Calculated properties

zinc-blende boron nitride, C-for-B substitution complexed with a C-for-B substitution, charge +1, spin 1/2, about Cs symmetry, nucleus: B with 4 N at 1.55 to 1.57 Å, 2.34 Å from the atom with the most spin by r2SCAN on HSE06 geometries => boron-11 quadrupole coupling constant (QCC) 0.35 MHz, Voronoi spin population of the atom 0.022 electrons